{"formula": "Al5CuCo2Ru2", "sg": "#123", "case": "(101) surface plane, 11.6 Å film", "xc": "r2SCAN+rVV10", "work function Φ [eV]": 4.02}
{"formula": "Al2Zr6P", "sg": "#189", "case": "(10-10) surface plane, 19.5 Å film", "xc": "DFT (LDA)", "work function Φ [eV]": 3.94}
{"formula": "SrCu2AsSb", "sg": "P4/nmm", "case": "(100) surface, 8.8 Å film", "xc": "DFT-PBEsol", "work function Φ [eV]": 4.09}
{"formula": "Ta3W5", "sg": "P4/mmm", "case": "(110) surface, 11.3 Å film", "xc": "DFT-r2SCAN", "work function Φ [eV]": 4.80}
{"formula": "ZnZr4Sb", "sg": "#124", "case": "(101) surface plane, 6.5 Å film", "xc": "DFT-r2SCAN", "work function Φ [eV]": 3.65}
{"formula": "Al2GaPdLa", "sg": "#44", "case": "(010) surface plane, 8.7 Å film", "xc": "r2SCAN+SOC", "work function Φ [eV]": 3.93}
{"formula": "W2SeTe3", "case": "Sb incorporated on the Te sublattice (Sb_Te) (site 1 of 3) in a sheet, 1 in 18", "xc": "DFT-r2SCAN", "remark": "doubtful", "work function Φ [eV]": 4.80}
{"formula": "SnNiSc", "sg": "#216", "case": "(110) surface plane, 10.8 Å film", "xc": "r2SCAN+rVV10", "work function Φ [eV]": 3.97}
{"formula": "NiSc2Mg", "sg": "#123", "case": "(110) surface plane, 6.8 Å film", "xc": "HSE12s", "work function Φ [eV]": 3.38}
{"formula": "MgTi4O8", "sg": "F-43m", "case": "(001) surface, 12.6 Å film", "xc": "HISS", "work function Φ [eV]": 2.96}
{"formula": "platinum(II,IV) oxide", "sg": "#223", "case": "(111) surface plane, 6.4 Å film", "xc": "DFT (LDA)", "work function Φ [eV]": 5.85}
{"formula": "AlZn4Pt2Si", "case": "(11-20) slab, about 10 Å thick (on the ordered crystal's own axes), with Pd for the outermost Pt", "xc": "DFT-HSE06", "work function Φ [eV]": 4.75}
{"formula": "SnNi2U", "sg": "#225", "case": "(110) surface plane, 9.0 Å film", "xc": "DFT-r2SCAN", "remark": "doubtful", "work function Φ [eV]": 3.49}
{"formula": "NiTiGe2", "sg": "#129", "case": "(100) surface plane, 3.7 Å film", "xc": "DFT-PBEsol", "work function Φ [eV]": 4.56}
{"formula": "InAuPd", "sg": "#166", "case": "(11-20) surface plane, 4.4 Å film", "xc": "HSEsol+SOC", "work function Φ [eV]": 4.48}
{"formula": "Mn3IrSi", "sg": "P213", "case": "(110) surface, 8.8 Å film", "xc": "DFT-PBEsol", "remark": "doubtful", "work function Φ [eV]": 4.72}
{"formula": "AuTa5", "sg": "#65", "case": "(100) surface plane, 3.4 Å film", "xc": "DFT-r2SCAN", "work function Φ [eV]": 3.80}
{"formula": "Y3Ge2Si2", "sg": "C2/m", "case": "(001) surface, 6.7 Å film", "xc": "HSEsol", "work function Φ [eV]": 2.77}
{"formula": "Ag4Au3", "sg": "#71", "case": "(010) surface plane, 6.1 Å film", "xc": "HSE12s", "work function Φ [eV]": 4.44}
{"formula": "Sc4PdGa3", "sg": "P4/mmm", "case": "(110) surface, 4.7 Å film", "xc": "DFT-r2SCAN", "work function Φ [eV]": 3.81}
{"formula": "Sc2SbTe", "sg": "#160", "case": "(11-20) surface plane, 8.1 Å film", "xc": "DFT-r2SCAN", "work function Φ [eV]": 3.82}
{"formula": "Rh2BaGeP", "sg": "#107", "case": "(100) surface plane, 8.0 Å film", "xc": "DFT-HSE06", "work function Φ [eV]": 3.85}
{"formula": "Au2La", "case": "(110) slab, about 8 Å thick, with Ag for the outermost Au", "xc": "DFT-r2SCAN", "work function Φ [eV]": 3.26}
{"formula": "GaPdBa", "sg": "#198", "case": "(110) surface plane, 9.6 Å film", "xc": "r2SCAN+SOC", "work function Φ [eV]": 2.21}